Calculated properties

HSE06 hybrid DFT predicts that NbMnRuIr (F4̄3m, No. 216) (remark: doubtful: it includes the strain energy of another functional's geometry) has a formation energy of -0.59 eV/atom.